Calculated properties

According to DFT (LDA), CoCu₂S₄ (Imma, orthorhombic) has an average DOS within approximately ±0.4 eV of the Fermi level of 0.704 states/eV per atom.

According to rev-vdW-DF2, a two-dimensional (2D) nanosheet of rhombohedral GeSe (R3m, rhombohedral) (2 monolayers) has an average nearest-neighbor distance ⟨dNN⟩ of 2.566 angstrom, a thickness d from the bottommost to the topmost atom of 5.918 angstrom and an average layer spacing d_avg of 4.477 angstrom.

At the DFT-PBE level, the (010) surface of Al2GaP2As (Imm2) (5.9 Å film) shows an electron affinity (EA) of 5.0 eV.

According to PET-OMat-S (machine-learned potential), TiPdSi₂ (P2₁/m, monoclinic) (remark: without LO-TO splitting) has a highest phonon wavenumber at q = 0 (without LO–TO splitting) of 457 cm^-1.

According to DFT-PBE, BaSr₃Hg₂Bi₄ (Cm, monoclinic) has an average DOS within approximately ±0.4 eV of the Fermi level of 0.223 states/eV per atom.

According to DFT-r2SCAN, the (110) surface plane of bcc Ta (film thickness 13.9 Å) has an average nearest-neighbor distance ⟨dNN⟩ of 2.806 angstrom, an extent of the slab's atomic coordinates along the surface normal of 11.48 angstrom and a minimum nearest-neighbour distance of 2.779 angstrom.

According to DFT-PBE, nitrogen-site oxygen (ON) (site 2 of 2) in La₂Hf₃CN₄ (R3̄m, rhombohedral) (dopant: O, 8.33%) has an average DOS within approximately ±0.4 eV of the Fermi level of 0.240 states/eV per atom.

At the LDA (VWN) level, selenium-site phosphorus (PSe) (site 2 of 4) in NbW₃S₄Se₄ (P3m1, trigonal) (dopant: P, 25%) (remark: doubtful: the average over energy may be far from the value at the Fermi level itself, and can even change the other way) shows an average DOS within approximately ±0.4 eV of the Fermi level of 0.226 states/eV per atom.